DFT results

GGA-PBEsol gives CuSn$_2$ in Pnnm, no. 58 a ΔH$_f$ of 0.03 eV atom⁻¹. HSE gives CdZn$_5$S$_4$Se$_2$ in P3m1, no. 156 (+1.12% shear deformation between [11$\bar{2}$0] and [1$\bar{1}$00]) a softest optical mode frequency at q = 0 (negative if unstable) of 30.96 cm⁻¹. HSE predicts that Ga$_2$Se$_2$S in Cm, no. 8 has a crystal density of 4.072 g/cm^3, a mean nearest-neighbour distance of 2.331 Å, a length of lattice vector a of 16.95 Å, a b-axis lattice constant of 3.793 Å, a lattice parameter c of 9.069 Å and a conventional unit cell angle β of 112.8 °. GGA-PBEsol gives IrB in Cmcm, no. 63 a mean density of states in a window of roughly ±0.2 eV centred on E$_F$ of 0.119 states/eV per atom, a ħω_p (directional average) of 3.630 eV, a (ρλ)_avg over directions of 28.63 10⁻¹⁶ Ω m² and a ΔE (vs. P4/nmm phase) of -5.16 meV atom⁻¹. r2SCAN+rVV10 predicts that LaPtSn in P$\bar{6}$m2, no. 187 has a calculated band-gap energy of 0.00 eV. vdW-DF3-opt1 predicts that Cs2HfCl4Br2 in C2/m (+1% biaxial strain in the (100) plane) has a calculated band-gap energy of 3.59 eV. r2SCAN+D3(BJ)-ATM gives Ga3AlPSb3 in R3m a mean density of states in a window of roughly ±0.2 eV centred on E$_F$ of 0.030 states/eV per atom. MS-PBEl gives SnPt2Se6 in R-3 (remark: doubtful: it includes the strain energy of another functional's geometry) a ΔH$_f$ of -0.37 eV atom⁻¹.